First-principles data

Compound	Theory	Remark	Result
1L-tin monosulfide/1L-Bi<sub>2</sub>Te<sub>2</sub>S	HSE06 with a spin-orbit shift	unreliable, as it has next to no gap	theoretical E<sub>g</sub>(Bi<sub>2</sub>Te<sub>2</sub>S) 0.576 eV; theoretical E<sub>g</sub>(SnS) 2.126 eV
HfS3 on Bi2Te2S	HSE06 with a spin-orbit shift	-	theoretical E<sub>g</sub>(Bi<sub>2</sub>Te<sub>2</sub>S) 0.576 eV; theoretical E<sub>g</sub>(HfS<sub>3</sub>) 1.937 eV
1L-molybdenum diselenide/1L-GeBi<sub>2</sub>Te<sub>4</sub>	HSE06 with a spin-orbit shift	-	theoretical E<sub>g</sub>(GeBi<sub>2</sub>Te<sub>4</sub>) 0.532 eV; theoretical E<sub>g</sub>(MoSe<sub>2</sub>) 1.795 eV
1L-cadmium iodide/1L-bismuth triiodide	HSE06 with a spin-orbit shift	-	theoretical E<sub>g</sub>(BiI<sub>3</sub>) 2.035 eV; theoretical E<sub>g</sub>(CdI<sub>2</sub>) 3.116 eV